First-principles data

crystal & space group & system & functional & remark & result \\
\hline
Zn$_{3}$GaAlSe$_{6}$ & R3m, rhombohedral & - & HSE06 & - & ΔH$_{f}$ -0.78 eV per atom \\
ordered In$_{0.5}$Ga$_{0.5}$As & P4/nmm, tetragonal & - & r²SCAN & - & average volume per atom 22.1 Å3/atom \\
W$_{2}$Ta$_{2}$Si$_{7}$Ge & I4mm, tetragonal & - & MS-PBEl & - & ΔH$_{f}$ -0.28 eV per atom \\
CuAlO$_{2}$ & Pna2$_{1}$, orthorhombic & - & MACE-MPA-0 (machine-learned potential) & - & softest optical mode frequency at q = 0 (negative if unstable) 36.23 1/cm \\
Mg$_{2}$ZnO$_{3}$ & I4/mmm, tetragonal & - & G0W0+BSE & - & n$_{BSE}$(589 nm) 1.863 \\
BeCd$_{3}$S$_{4}$ & P-43m, cubic & under biaxial strain of +0.5% in the (001) plane & BLYP+D3(BJ) & - & low-frequency dielectric constant 9.4 \\
MAX-phase V$_{2}$GaC & - & +3.6% uniaxial strain parallel to [11-20] & HSE06 & - & theoretical E$_{g}$ 0.00 eV \\
Cs$_{2}$KAg$_{3}$C$_{6}$ & C2/m, monoclinic & - & PET-OMAD-S (machine-learned potential) & - & average volume per atom 27.6 Å3/atom \\
CaRu2GeP & Fmm2 & - & HSE06 & - & theoretical E$_{g}$ 0.00 eV \\
LiZrPdGa & F-43m & - & r²SCAN & - & conduction-band effective mass 1.14 m0 \\
La$_{3}$H$_{2}$FCl$_{6}$ & Cm, monoclinic & - & SevenNet-l3i5+D3(BJ) (machine-learned potential) & - & B$_{0}$ 32 GPa \\
Zr4CN3 & Pm-3m & - & LDA & - & DOS near E$_{F}$ (about ±0.2 eV) 0.281 states/eV per atom \\
SnGe$_{2}$SiO$_{8}$ & Immm, orthorhombic & - & TPSS & doubtful: it includes the strain energy of another functional's geometry & ΔH$_{f}$ -1.91 eV per atom \\
TaHf$_{2}$AlB$_{8}$ & P6/mmm, hexagonal & - & AM05 & - & average volume per atom 9.2 Å3/atom \\
MnIr$_{3}$Al$_{2}$ & P-3m1, trigonal & - & HISS & - & average volume per atom 13.5 Å3/atom \\
Al$_{3}$P$_{2}$As & C222, orthorhombic & under an applied pressure of 3 GPa & r2SCAN0 & - & theoretical lowest direct bandgap 2.959 eV \\
InC$_{3}$O$_{6}$H$_{3}$ & R3m, rhombohedral & - & HSE06+BSE & - & electron–hole binding energy of the lowest direct excitonic state 1.173 eV; E$_{X}$ (lowest bright state) 4.356 eV; n$_{BSE}$(589 nm) 1.896 \\
Sr2GeS4 & P21/m & - & r²SCAN & without LO-TO splitting & highest Γ-point phonon frequency 415 1/cm \\
In3Al2As2Sb3 & Imm2 & - & HISS+SOC & - & theoretical E$_{g}$ 0.86 eV \\
PtSiGe & Pmn2$_{1}$, orthorhombic & - & PET-OMat-S (machine-learned potential) & without LO-TO splitting & highest Γ-point phonon frequency 384 1/cm \\
NiSiGe & Pmn2$_{1}$, orthorhombic & lattice parameters set to PtSiGe values & r²SCAN & - & DOS near E$_{F}$ (about ±0.2 eV) 0.445 states/eV per atom \\
SrAu$_{5}$ & P6/mmm, hexagonal & lattice parameters set to SrPt$_{5}$ values & r²SCAN & - & ρλ along the c-axis 8.419 10⁻¹⁶ Ω m² \\
Pr$_{2}$Ag$_{2}$ZnHgGa$_{4}$ & C222, orthorhombic & - & PBEsol & - & ΔH$_{f}$ -0.41 eV per atom \\
Li$_{2}$GeSe$_{3}$ & Imm2, orthorhombic & - & LDA & without LO-TO splitting & highest Γ-point phonon frequency 398 1/cm \\